{"compound": "a 5-atom Pt cluster on W(110)", "system": "lowest heaped or upright form", "method": "r2SCAN+rVV10", "minimum Pt-Pt interatomic distance in the cluster [angstrom]": 2.58, "min. distance to a surface tungsten atom [angstrom]": 2.48, "Bader net charge on the supported cluster (positive = electron-deficient) [e]": -2.95, "total Hirshfeld spin moment of the cluster [μB]": 0.0, "cluster–support adhesion energy, E_adh (gas-phase cluster fixed in the adsorbed geometry as reference, positive for binding) [eV]": 19.19}